DFT results

Q: What does r2SCAN+rVV10 give for LiBePS₄ in I4̄, No. 82?
A: The energy of formation is -0.85 eV per atom.

Q: What does r2SCAN+U give for Mn7O6F2 in Cm?
A: The energy of formation is -2.05 eV per atom.

Task: estimate the r2SCAN+U result for ordered W₀.₅Mo₀.₅O₂ in Cmmm, No. 65.
Answer: energy of formation -2.11 eV per atom

Task: estimate the r2SCAN meta-GGA result for ThPt5Ga in R-3m.
Answer: energy of formation -0.85 eV per atom